Computed values

With r2SCAN+rVV10, we obtain for the band of the antisymmetric deformation of CH3 bonded to Si (6 modes per cell) at the reacting site before the step O-SiMe3* + SiCl4 → O-SiCl3* + SiMe3Cl (earlier: SiMe3(NMe2) binds at O-H and loses NMe2 as HNMe2) on SiO₂(101) (α-cristobalite, 4.9 single silanols/nm²) (cell area 1.6 nm²) (remark: not checked against measurements) an IIR per cell (E ⊥ surface) of 9.4 km/mol.

Calculations on the band of the Si-Si stretch of SiH3 bonded to Si (mixed with the Si-Si stretch of SiH2 bonded to two Si; motion of the slab's own bonds; one mode per cell) at the reacting site before the step Si2H5* → SiH* + SiH4(g) (at two bonded surface atoms (Si-Si2H5 and Si-H)) on otherwise H-saturated Si(110) surface (cell area 1.3 nm²) with PBEsol (remark: not checked against measurements; less sure, as it couples to atoms that were held; rough, from few k-points) yield an IR intensity per cell summed over both in-plane directions of 7.0 km/mol.